Simulation summary

HSE06 on r²SCAN geometries run on amorphous InGaZnO4 of low density (5.24 g/cm³), O atom (bonded to 2 In, 1 Ga and 1 Zn; 2.65 Å from the defect) at interstitial H (charge -1; as H on metal; nearest metals Ga at 1.6 Å, Ga at 2.5 Å, In at 2.7 Å, Ga at 3.2 Å and Ga at 3.8 Å) (remark: such values missed their lab check; a learned potential made the glass; usually not the lowest form at this charge) finished: ¹⁷O quadrupolar coupling constant C_Q = 2.54 MHz